{"compound": "Cu2Pt", "space_group": "Immm, #71", "method": "DFT (PBEsol)", "theoretical density [g/cc]": 14.02, "average nearest-neighbour interatomic distance [Å]": 2.590, "unit-cell parameter a [Å]": 2.692, "b lattice parameter [Å]": 3.602, "c-axis lattice parameter [Å]": 7.871, "average Pt-site bond length (12 nearest neighbors) [Å]": 2.625}
{"compound": "spinel CdAl2O4", "space_group": "Fd-3m", "method": "DFT (PBEsol)", "theoretical density [g/cc]": 5.174, "average nearest-neighbour interatomic distance [Å]": 1.968, "unit-cell parameter a [Å]": 8.394, "average Cd-site bond length (4 nearest neighbors) [Å]": 2.109}